DFT results

| Formula | Symmetry | Case | Theory | Remark | Core-site defect level (0/-1) above bulk E_v [eV] | +2/+1 charge-state transition energy in the bulk crystal, away from the dislocation, referenced to the bulk valence band edge [eV] | +1/0 charge-state transition energy in the bulk crystal, away from the dislocation, referenced to the bulk valence band edge [eV] |
|---|---|---|---|---|---|---|---|
| Si | Fd-3m | interstitial Si at the 90° Shockley partial, Burgers vector 1/6⟨112⟩, line along ⟨110⟩, glide plane (111), core structure: glide set, with the single-period reconstruction, one defect per 15.4 Å of line | r²SCAN | not checked against measurements | 0.54 | 0.42 | 0.47 |